DFT results

According to r2SCAN meta-GGA, the neutral N_{i} defect in PdAl2 (Fm-3m) (calculated in a cell of 48 atoms) has a maximum host-atom displacement of 0.512 Å.